Computed values

formula	space group	system	theory	result
ZnTe	F-43m	carriers: holes	DFT-HSE06	minimum vertical separation between the two highest valence bands near the VBM (HSE06) 0.00 eV
Cd₅Te₄S	P3m1	-	DFT-HSE06	minimum vertical separation between the two highest valence bands near the VBM (HSE06) 0.12 eV
PbGe₂I₆	P3̄1m	carriers: holes	DFT-HSE06	minimum vertical separation between the two highest valence bands near the VBM (HSE06) 0.27 eV; HSE06 mean in-plane hole mass 1.047 m_e